Q: What does RPBE//rev-vdW-DF2 give for AlClI₃ adsorbate on Al₃Ta(110), Al-terminated (remark: the same calculation in rev-vdW-DF2 missed its lab check; a bond is so stretched that an adsorbate may be little more than its pieces)?
A: The E_form using solid Al and HCl, HI and H₂ gases as references is -4.82 eV.